1. AuPS₄ (P1̄, #2): r2SCAN+rVV10 number of 5d electrons per gold atom in filled states 9.1, centre of gravity of the occupied Au 5d states with respect to the top of the valence band -4.65 eV, number of 3p electrons per phosphorus atom in filled states 2.8, number of 3p electrons per sulfur atom in filled states 4.5, centre of gravity of the occupied S 3p states with respect to the top of the valence band -3.00 eV
2. ZrMnO₄ (P2/c, #13): r2SCAN+U number of 3d electrons per manganese atom in filled states 4.8, centre of gravity of the occupied Mn 3d states with respect to the top of the valence band -3.87 eV, number of 4d electrons per zirconium atom in filled states 1.7, centre of gravity of the occupied Zr 4d states with respect to the top of the valence band -3.49 eV, number of 2p electrons per oxygen atom in filled states 4.9, centre of gravity of the occupied O 2p states with respect to the top of the valence band -2.76 eV
3. C₃H₆N₈Na₂O₄ (P1̄, #2): r2SCAN+rVV10 number of 2p electrons per carbon atom in filled states 2.4, centre of gravity of the occupied C 2p states with respect to the top of the valence band -5.54 eV, number of 2p electrons per oxygen atom in filled states 5.0, centre of gravity of the occupied O 2p states with respect to the top of the valence band -2.98 eV, number of 2p electrons per nitrogen atom in filled states 3.3, centre of gravity of the occupied N 2p states with respect to the top of the valence band -3.15 eV
4. NaNdS2 (R-3m): DFT-r2SCAN number of 5d electrons per neodymium atom in filled states 1.8, number of 3p electrons per sulfur atom in filled states 4.9, centre of gravity of the occupied S 3p states with respect to the top of the valence band -1.31 eV
5. CoY₂PbO₆ (P2₁/c, #14): r2SCAN+U number of 6s electrons per lead atom in filled states 0.9, centre of gravity of the occupied Pb 6s states with respect to the top of the valence band -7.83 eV, number of 6p electrons per lead atom in filled states 0.9, centre of gravity of the occupied Pb 6p states with respect to the top of the valence band -4.21 eV, number of 4d electrons per yttrium atom in filled states 1.2, centre of gravity of the occupied Y 4d states with respect to the top of the valence band -3.30 eV
6. InNaGe (F4̄3m, #216): DFT-r2SCAN number of 4p electrons per germanium atom in filled states 3.2, germanium 4p band centre (filled states only, Fermi level at zero) -2.52 eV
7. In₃Pt₄Mg₂ (Cmce, #64): DFT-r2SCAN number of 5d electrons per platinum atom in filled states 9.2, platinum 5d band centre (filled states only, Fermi level at zero) -3.33 eV, number of 5s electrons per indium atom in filled states 1.2, indium 5s band centre (filled states only, Fermi level at zero) -6.42 eV, number of 5p electrons per indium atom in filled states 2.3, indium 5p band centre (filled states only, Fermi level at zero) -3.78 eV
8. NaBC₆H₃F₅ (P2₁, #4): r2SCAN+rVV10 number of 2p electrons per boron atom in filled states 2.7, centre of gravity of the occupied B 2p states with respect to the top of the valence band -2.42 eV, number of 2p electrons per carbon atom in filled states 2.4, centre of gravity of the occupied C 2p states with respect to the top of the valence band -5.40 eV, number of 1s electrons per hydrogen atom in filled states 1.0, centre of gravity of the occupied H 1s states with respect to the top of the valence band -3.42 eV
9. PtGeSe (P2₁3, #198): DFT-r2SCAN number of 4p electrons per selenium atom in filled states 4.4, centre of gravity of the occupied Se 4p states with respect to the top of the valence band -3.72 eV
10. Zn₂NiSr (Cmcm, #63): DFT-r2SCAN number of 3d electrons per nickel atom in filled states 9.2, nickel 3d band centre (filled states only, Fermi level at zero) -1.62 eV, number of 3d electrons per zinc atom in filled states 10, zinc 3d band centre (filled states only, Fermi level at zero) -7.34 eV
11. GeSeS (Pmm2, #25): r2SCAN+rVV10 number of 4s electrons per germanium atom in filled states 1.2, centre of gravity of the occupied Ge 4s states with respect to the top of the valence band -10.79 eV, number of 4p electrons per germanium atom in filled states 2.2, number of 4p electrons per selenium atom in filled states 4.3, centre of gravity of the occupied Se 4p states with respect to the top of the valence band -3.24 eV, number of 3p electrons per sulfur atom in filled states 4.5
12. CuTi₄O₂ (Cmcm, #63): DFT-r2SCAN number of 3d electrons per titanium atom in filled states 2.9, titanium 3d band centre (filled states only, Fermi level at zero) -2.23 eV, number of 3d electrons per copper atom in filled states 9.6, copper 3d band centre (filled states only, Fermi level at zero) -3.92 eV, number of 2p electrons per oxygen atom in filled states 4.9, oxygen 2p band centre (filled states only, Fermi level at zero) -7.74 eV
13. Ni₂Ta₃Zr (Fmm2, #42): DFT-r2SCAN number of 4d electrons per zirconium atom in filled states 3.2, zirconium 4d band centre (filled states only, Fermi level at zero) -2.17 eV, number of 5d electrons per tantalum atom in filled states 4.0, tantalum 5d band centre (filled states only, Fermi level at zero) -2.06 eV, number of 3d electrons per nickel atom in filled states 8.7, nickel 3d band centre (filled states only, Fermi level at zero) -2.74 eV
14. Fe₃MnCa₂Sr₂O₁₂ (Pm, #6): r2SCAN+U number of 3d electrons per manganese atom in filled states 4.8, manganese 3d band centre (filled states only, Fermi level at zero) -4.04 eV, number of 3d electrons per iron atom in filled states 5.6, iron 3d band centre (filled states only, Fermi level at zero) -6.00 eV, number of 2p electrons per oxygen atom in filled states 5.1, oxygen 2p band centre (filled states only, Fermi level at zero) -2.60 eV
15. SnPtS (P2₁3, #198): DFT-r2SCAN number of 3p electrons per sulfur atom in filled states 4.6, centre of gravity of the occupied S 3p states with respect to the top of the valence band -3.77 eV
16. CaLa8Ru4 (C2/m): DFT-r2SCAN number of 5d electrons per lanthanum atom in filled states 2.1, lanthanum 5d band centre (filled states only, Fermi level at zero) -1.63 eV, number of 4f electrons per lanthanum atom in filled states 0.2, lanthanum 4f band centre (filled states only, Fermi level at zero) -1.61 eV, number of 4d electrons per ruthenium atom in filled states 7.4, ruthenium 4d band centre (filled states only, Fermi level at zero) -1.94 eV
17. Ti5GaAl4 (P4/mmm): DFT-r2SCAN number of 3d electrons per titanium atom in filled states 3.0, titanium 3d band centre (filled states only, Fermi level at zero) -1.38 eV, number of 4s electrons per gallium atom in filled states 1.1, gallium 4s band centre (filled states only, Fermi level at zero) -6.93 eV, number of 4p electrons per gallium atom in filled states 2.4, gallium 4p band centre (filled states only, Fermi level at zero) -3.22 eV
18. Ca2Au3Ga (Pmm2): DFT-r2SCAN number of 5d electrons per gold atom in filled states 9.8, gold 5d band centre (filled states only, Fermi level at zero) -4.65 eV, number of 4s electrons per gallium atom in filled states 1.5, gallium 4s band centre (filled states only, Fermi level at zero) -6.31 eV, number of 4p electrons per gallium atom in filled states 2.7, gallium 4p band centre (filled states only, Fermi level at zero) -2.48 eV
19. Pd₆CrSb (P4/mmm, #123): DFT-r2SCAN number of 5p electrons per antimony atom in filled states 3.0, antimony 5p band centre (filled states only, Fermi level at zero) -4.93 eV
20. Ga₉Pd₂Y₃ (Immm, #71): DFT-r2SCAN number of 4d electrons per yttrium atom in filled states 2.1, yttrium 4d band centre (filled states only, Fermi level at zero) -2.94 eV, number of 4d electrons per palladium atom in filled states 9.3, palladium 4d band centre (filled states only, Fermi level at zero) -3.91 eV, number of 4s electrons per gallium atom in filled states 1.0, gallium 4s band centre (filled states only, Fermi level at zero) -7.45 eV
21. TiPt5Ga (P4/mmm): DFT-r2SCAN number of 4p electrons per gallium atom in filled states 2.4, gallium 4p band centre (filled states only, Fermi level at zero) -3.85 eV
22. Nb₃TeI₄Cl₃ (P3m1, #156): r2SCAN+rVV10 number of 5p electrons per iodine atom in filled states 5.2, centre of gravity of the occupied I 5p states with respect to the top of the valence band -2.58 eV, number of 3p electrons per chlorine atom in filled states 5.2, centre of gravity of the occupied Cl 3p states with respect to the top of the valence band -4.78 eV
23. SnAl₃Ba₄ (Pmm2, #25): DFT-r2SCAN number of 5p electrons per barium atom in filled states 6.0, barium 5p band centre (filled states only, Fermi level at zero) -14.12 eV, number of 3p electrons per aluminum atom in filled states 2.8, aluminum 3p band centre (filled states only, Fermi level at zero) -1.39 eV, number of 5s electrons per tin atom in filled states 1.5, tin 5s band centre (filled states only, Fermi level at zero) -6.99 eV
24. Ag₂RuV (P4/nmm, #129): DFT-r2SCAN number of 3d electrons per vanadium atom in filled states 3.9, vanadium 3d band centre (filled states only, Fermi level at zero) -2.53 eV, number of 4d electrons per ruthenium atom in filled states 7.4, ruthenium 4d band centre (filled states only, Fermi level at zero) -2.82 eV, number of 4d electrons per silver atom in filled states 9.9, silver 4d band centre (filled states only, Fermi level at zero) -4.66 eV
25. AuIrLa₄ (P2₁/m, #11): DFT-r2SCAN number of 5d electrons per lanthanum atom in filled states 2.2, lanthanum 5d band centre (filled states only, Fermi level at zero) -1.65 eV, number of 4f electrons per lanthanum atom in filled states 0.2, lanthanum 4f band centre (filled states only, Fermi level at zero) -1.77 eV, number of 5d electrons per iridium atom in filled states 7.9, iridium 5d band centre (filled states only, Fermi level at zero) -2.73 eV
26. La6PdAg (I4/mmm): DFT-r2SCAN number of 4d electrons per silver atom in filled states 9.7, silver 4d band centre (filled states only, Fermi level at zero) -5.27 eV
27. FeNiGe (P21/m): DFT-r2SCAN number of 3d electrons per iron atom in filled states 6.8, iron 3d band centre (filled states only, Fermi level at zero) -2.95 eV, number of 3d electrons per nickel atom in filled states 8.9, nickel 3d band centre (filled states only, Fermi level at zero) -2.28 eV, number of 4s electrons per germanium atom in filled states 1.5, germanium 4s band centre (filled states only, Fermi level at zero) -9.61 eV
28. DyCe₂K₃Se₆ (C2/m, #12): r2SCAN+rVV10 number of 3p electrons per potassium atom in filled states 6.0, centre of gravity of the occupied K 3p states with respect to the top of the valence band -14.38 eV, number of 5d electrons per cerium atom in filled states 1.7, number of 4f electrons per cerium atom in filled states 1.2, centre of gravity of the occupied Ce 4f states with respect to the top of the valence band -0.21 eV, number of 5d electrons per dysprosium atom in filled states 1.8
29. NbPdAu (Pnma): DFT-r2SCAN number of 4d electrons per niobium atom in filled states 4.2, niobium 4d band centre (filled states only, Fermi level at zero) -2.58 eV, number of 4d electrons per palladium atom in filled states 9.2, palladium 4d band centre (filled states only, Fermi level at zero) -3.44 eV, number of 5d electrons per gold atom in filled states 9.5, gold 5d band centre (filled states only, Fermi level at zero) -5.39 eV
30. La₃SbS₆ (Cmc2₁, #36): r2SCAN+rVV10 number of 3p electrons per sulfur atom in filled states 4.7, centre of gravity of the occupied S 3p states with respect to the top of the valence band -2.20 eV
31. V2O5 (P1): r2SCAN+rVV10 number of 3d electrons per vanadium atom in filled states 2.9, centre of gravity of the occupied V 3d states with respect to the top of the valence band -3.08 eV, number of 2p electrons per oxygen atom in filled states 4.7, centre of gravity of the occupied O 2p states with respect to the top of the valence band -2.08 eV
32. Ca₄N₄Se (Pnma, #62): DFT-r2SCAN number of 2p electrons per nitrogen atom in filled states 4.0, nitrogen 2p band centre (filled states only, Fermi level at zero) -4.91 eV, number of 4p electrons per selenium atom in filled states 5.4, selenium 4p band centre (filled states only, Fermi level at zero) -3.36 eV